## GaRhPt2 (Fmmm)
r2SCAN results
ρ × λ (worst axis): 17.2 ×10⁻¹⁶ Ω m²

## Y3Pd4Zn2 (C2/m)
r2SCAN results
ρ × λ (worst axis): 22.7 ×10⁻¹⁶ Ω m²

## SnAu2Sb (Pmmm)
r2SCAN results
ρ × λ (worst axis): 8.52 ×10⁻¹⁶ Ω m²

## InZn5Sr2 (Cmcm)
r2SCAN results
ρ × λ (worst axis): 35.9 ×10⁻¹⁶ Ω m²

## Ga2Pd2Mg (P4/mbm)
r2SCAN results
ρ × λ (worst axis): 21.4 ×10⁻¹⁶ Ω m²

## SnIn12Mg6 (R-3m)
r2SCAN results
ρ × λ (worst axis): 16.0 ×10⁻¹⁶ Ω m²

## Y4PdAg3 (P4/mmm)
r2SCAN results
ρ × λ (worst axis): 13.5 ×10⁻¹⁶ Ω m²

## InAgLa (P-62m)
r2SCAN results
ρ × λ (worst axis): 37.2 ×10⁻¹⁶ Ω m²